Calculated properties

Formula, Symmetry, Case, Functional, Result
trigonal SrMg5P4(11-20) slab, P-3m1, 6.3 Å thick film, HISS, valence band maximum below the vacuum level 4.97 eV
monoclinic B3AlNAsP2, Pm, -, r2SCAN meta-GGA, ΔEf -0.40 eV per atom